DFT results

monoclinic K2ScInO4 (P2/m, No. 10) was studied in vdW-DF-cx, where its formation energy from the elements equals -2.33 eV atom⁻¹.